Calculated properties

When Sc<sub>2</sub>Yb<sub>2</sub>O in P4/mmm, No. 123 (at 8 GPa) is calculated with r²SCAN-L, the density of electronic states g(E) within roughly 0.2 eV on either side of the Fermi level is 1.198 states/eV per atom.
We ran r2SCAN on Cd<sub>6</sub>ZnBa in P4/mmm, No. 123 (+2% biaxial strain in the (110) plane) and found that its density of electronic states g(E) within roughly 0.2 eV on either side of the Fermi level is 0.456 states/eV per atom, its E<sub>strain</sub> is 3.538 meV per atom and its ⟨σ<sub>∥</sub>⟩ (tension positive) is 1.129 GPa.
When Hf4BC3 in Pm-3m (+1.6% uniaxial strain along [111]) is calculated with BLYP, the density of electronic states g(E) within roughly 0.2 eV on either side of the Fermi level is 0.279 states/eV per atom, the E<sub>strain</sub> is 3.576 meV per atom and the applied uniaxial stress (σ > 0 for tension) is 5.352 GPa.
We ran WC on SnIrCoMg in F-43m, No. 216 (+3% biaxial strain in the (110) plane) and found that its density of electronic states g(E) within roughly 0.2 eV on either side of the Fermi level is 0.479 states/eV per atom, its mean Fermi velocity ⟨v<sub>F</sub>⟩ is 3.871 10⁵ m/s, its degree of spin polarisation around E<sub>F</sub> is 33.64 % and its maximum spin magnetic moment on a single atom is 0.376 Bohr magnetons.
When Ru<sub>3</sub>Ta<sub>3</sub>GeSi<sub>2</sub> in P-62m, No. 189 is calculated with PBEsol, the density of electronic states g(E) within roughly 0.2 eV on either side of the Fermi level is 0.646 states/eV per atom, the isotropic shear modulus μ (Hill approximation) is 109.6 GPa, the Hill-averaged Young's modulus is 287.6 GPa, the elastic stiffness coefficient c<sub>11</sub> is 410.1 GPa, the elastic stiffness coefficient c<sub>12</sub> is 178.2 GPa and the elastic stiffness coefficient c<sub>13</sub> is 193.8 GPa.
We ran LDA on AuRh<sub>2</sub> in P-3m1, No. 164 and found that its density of electronic states g(E) within roughly 0.2 eV on either side of the Fermi level is 1.377 states/eV per atom and its mean Fermi velocity ⟨v<sub>F</sub>⟩ is 3.436 10⁵ m/s.
When Al<sub>2</sub>Ti in Cmmm, No. 65 (at 4.5 GPa) is calculated with r2SCAN, the density of electronic states g(E) within roughly 0.2 eV on either side of the Fermi level is 0.391 states/eV per atom.
We ran PBEsol on Al<sub>3</sub>Cu<sub>4</sub>PtNi<sub>2</sub> in P3m1, No. 156 (at 4 GPa) and found that its density of electronic states g(E) within roughly 0.2 eV on either side of the Fermi level is 0.396 states/eV per atom.
We ran r2SCAN on an ultrathin sheet of UNI (remark: doubtful) and found that its density of electronic states g(E) within roughly 0.2 eV on either side of the Fermi level is 0.574 states/eV per atom and its degree of spin polarisation around E<sub>F</sub> is 100 %.
When AuPt in Pm-3m, No. 221 is calculated with PBEsol, the density of electronic states g(E) within roughly 0.2 eV on either side of the Fermi level is 0.762 states/eV per atom and the mean Fermi velocity ⟨v<sub>F</sub>⟩ is 4.476 10⁵ m/s.
When Fe<sub>2</sub>Cd<sub>2</sub>Ge<sub>2</sub>N in C2/m, No. 12 is calculated with PBEsol, the density of electronic states g(E) within roughly 0.2 eV on either side of the Fermi level is 0.472 states/eV per atom.
When Nb<sub>2</sub>Ti in Cmcm, No. 63 (+2% biaxial strain in the (100) plane, other dimensions held) is calculated with r²SCAN+SOC, the density of electronic states g(E) within roughly 0.2 eV on either side of the Fermi level is 1.489 states/eV per atom.
We ran OFR2 on Zr6GeSb in Pm-3 and found that its density of electronic states g(E) within roughly 0.2 eV on either side of the Fermi level is 1.262 states/eV per atom.
When Ga<sub>3</sub>Al<sub>2</sub>P<sub>4</sub>Bi in R3m, No. 160 is calculated with r2SCAN, the density of electronic states g(E) within roughly 0.2 eV on either side of the Fermi level is 0.088 states/eV per atom.
When GaAlNSb in P3m1 is calculated with r2SCAN, the density of electronic states g(E) within roughly 0.2 eV on either side of the Fermi level is 0.290 states/eV per atom.
When FeSi in P2<sub>1</sub>/c, No. 14 (+1.6% uniaxial strain along [100]) is calculated with LDA, the density of electronic states g(E) within roughly 0.2 eV on either side of the Fermi level is 0.912 states/eV per atom, the degree of spin polarisation around E<sub>F</sub> is -28.81 % and the maximum spin magnetic moment on a single atom is 0.837 Bohr magnetons.